Q: What does PBEsol ΔSCF on r²SCAN geometries give for C on O's site next to Ge on Al's site in α-Al2O3 (space group R-3c) (charge -1, atom: C with 1 Ge at 1.78 Å and 3 Al at 1.86 to 1.93 Å, part of the defect) (remark: such values missed their lab check; less sure, as charge may have moved towards the hole)?
A: The C 1s core-level binding energy shift relative to substitutional C on the Al site in charge state +1 is -11.57 eV.

Task: estimate the CCSD(T)//ωB97X-D3(BJ) result for the gas-phase dissociative electron attachment e⁻ + AgCl(CNMe) → Ag(CNMe) + Cl⁻ (CNMe: methyl isocyanide) (remark: not checked against measurements).
Answer: thermochemical onset at 0 K 1.02 eV